Calculated properties

1. ZrY<sub>2</sub>N<sub>3</sub> (space group P-3m1, No. 164): DFT-PBEsol elastic constant C33 391.6 GPa, elastic constant C44 156.6 GPa, Poisson's ratio (Hill average) 0.208, longitudinal speed of sound in a polycrystal 7.857 km/s, transverse speed of sound in a polycrystal 4.771 km/s, elastic Debye temperature 662.6 K
2. AgScSe<sub>2</sub> (space group P-42<sub>1</sub>m, No. 113): DFT-r2SCAN formation energy -1.26 eV/atom